{"formula": "monoclinic Cd4Zn4Te3S5", "sg": "Cm", "xc": "r2SCAN meta-GGA", "remark": "doubtful: it includes the strain energy of another functional's geometry", "E_mix (ref. CdZnTe2 and CdZnS2, both P3m1) [meV atom⁻¹]": 33.25}